First-principles data

formula & space group & case & functional & median free path (heat carriers) [nm] & median speed (heat carriers) [km/s] & median lifetime (heat carriers) [ps] \\
\hline
Ti3O & P312 & at 300 K & r2SCAN & 50 & 4.0 & 12 \\
WO₂F & C2/c & at 600 K & r2SCAN+U & 4.4 & 4.3 & 0.81 \\
Sr₃SbBO₃ & P6₃/mmc & at 300 K & r2SCAN & 24 & 2.4 & 10 \\
CaFe₃O(PO₄)₃ & P2₁/m & at 600 K & r2SCAN+U & 5.5 & 2.9 & 1.9 \\
BaIn2O4 & Pnma & at 600 K & r2SCAN & 14 & 2.7 & 5.2 \\
NaNd₂OsO₆ & P2₁/c & at 600 K & r2SCAN & 15 & 2.5 & 5.1 \\
Ba2CuTeO6 & P-1 & at 300 K & r2SCAN & 9.4 & 2.3 & 4.2 \\
iron indium selenide (FeIn₂Se₄) & I4̄2m & at 600 K & r2SCAN+rVV10 & 32 & 1.8 & 16 \\